According to r2SCAN, AlSnF5 [Immm] has a VB1–VB2 splitting of 2.28 eV. According to r2SCAN, orthorhombic thallium indium neptunium oxide (TlIn2NpO8) [#65] has a VB1–VB2 splitting of 0.07 eV.